First-principles data

With HSE06, we obtain for Ca2Ga4PdPtSn2 (Amm2) a density of states within about 0.4 eV of the Fermi level of 0.281 states/eV per atom, a shear modulus (Hill average) of 27.22 GPa, a Young's modulus (Hill average) of 72.58 GPa, a highest zone-centre vibration of the computed cell of 209.8 cm⁻¹, a Poisson's ratio (Hill average) of 0.333 and a longitudinal speed of sound in a polycrystal of 3.939 km/s.
With LDA, we obtain for Fe3Ga2InNb3Ni3 (Imm2) a density of states within about 0.4 eV of the Fermi level of 0.902 states/eV per atom, a spin polarisation near the Fermi level of -3.76 % and a largest spin moment on one atom of 0.975 μB.
Calculations on Sc2Co4BCSi2 (Amm2) with r2SCAN yield a density of states within about 0.4 eV of the Fermi level of 0.421 states/eV per atom, a highest zone-centre vibration of the computed cell of 550.1 cm⁻¹ and an energy of mixing from ScCo2BSi and ScCo2CSi in the I4mm structure of -6.024 meV/atom.
Calculations on GeS4Si3V4 (I-42m) with SCAN yield a density of states within about 0.4 eV of the Fermi level of 0.543 states/eV per atom.
Calculations on C2N3Nb6O (Cm) (+2.4% biaxial strain in (001), no Poisson relaxation) with PBEsol yield a density of states within about 0.4 eV of the Fermi level of 0.164 states/eV per atom, an energy relative to the unstrained cell of 26.86 meV/atom and a mean in-plane stress, positive in tension of 14.76 GPa.
Calculations on FeGe (Pm-3m) with TPSS yield a density of states within about 0.4 eV of the Fermi level of 0.495 states/eV per atom.
With PBEsol, we obtain for O2W (P2_1/c) a density of states within about 0.4 eV of the Fermi level of 0.213 states/eV per atom.
Calculations on NiCu3 (C2/m) with HSE06 yield a density of states within about 0.4 eV of the Fermi level of 0.278 states/eV per atom and a largest spin moment on one atom of 0.913 μB.
With AM05, we obtain for CoGaMnW (I4/mmm) a density of states within about 0.4 eV of the Fermi level of 0.824 states/eV per atom.
Calculations on YFe2Si2 (Fmmm) with GAM yield a density of states within about 0.4 eV of the Fermi level of 1.031 states/eV per atom.
Calculations on Sr3Ca3Ag4Zn2 (C2/m) with r²SCAN+D3(BJ) yield a density of states within about 0.4 eV of the Fermi level of 0.692 states/eV per atom and an energy of mixing from Ca3Ag2Zn and Sr3Ag2Zn in the Cmmm structure of 18.98 meV/atom.
With r2SCAN, we obtain for Cd2Pt3 (C2/m) a density of states within about 0.4 eV of the Fermi level of 0.515 states/eV per atom and a highest zone-centre vibration of the computed cell of 194.7 cm⁻¹.
Calculations on Nb2Ta3W (Cmmm) with LDA yield a density of states within about 0.4 eV of the Fermi level of 1.190 states/eV per atom.
With r2SCAN, we obtain for Ag5Si (Amm2) a density of states within about 0.4 eV of the Fermi level of 0.316 states/eV per atom.
With rev-vdW-DF2, we obtain for pyrite-type SiP2 (Pa-3) a density of states within about 0.4 eV of the Fermi level of 0.123 states/eV per atom.
With r2SCAN, we obtain for CdTe5 (P2/m) (constrained to the MnTe5 lattice) a density of states within about 0.4 eV of the Fermi level of 0.410 states/eV per atom and a highest zone-centre vibration of the computed cell of 139.5 cm⁻¹.